Simulation summary

Compound & Space group & Case & Theory & Average cell edge a reduced to the host unit cell [Å] \\
\hline
molybdenum & Im$\bar{3}$m & periodically ordered alloy containing 1 Si_Mo per 16 Mo lattice sites, Mo$_{15}$Si (Pm-3m), neutral cell & RPBE & 3.162 \\